{"formula": "full-Heusler SnTiFe2", "xc": "r2SCAN+rVV10", "D_calc [g/cm3]": 8.11, "ΔE vs. competing phases [meV/atom]": 60, "cohesive energy (E_coh) [eV per atom]": 4.70, "total DOS at the Fermi energy [per eV per atom]": 0.56}
{"formula": "Cs2SiF6", "sg": "Fm-3m", "case": "(331) surface", "xc": "r²SCAN", "surface energy [J/m^2]": 0.2}